Computed values

amorphous SiO2 film surface with an areal OH density of 4.1/nm², reaction Ru(PhEt)(Et-chd) → Ru(PhEt)* + Et-chd (Ru(PhEt)(Et-chd) = (1-ethyl-1,4-cyclohexadiene)(ethylbenzene)ruthenium) at a full inhibitor layer of butylphosphonic acid (bound by BuPO3H2 + OH* → PC4H10O3* + H2O; 3.4 per nm²), less one molecule per cell,, cell footprint 1.45 nm² by optB88-vdW//r²SCAN+rVV10 (remark: not checked against measurements; from a constrained structure, not a true saddle; one patch of a glass that a learned potential made; the constraint may raise the top; the slab has a lower form; the true top may be higher) → ΔE‡ relative to the separated reactants 1.81 eV, activation energy from the adsorbed state 3.25 eV, ETS(inhibited) − ETS(uninhibited), each at its best site 1.83 eV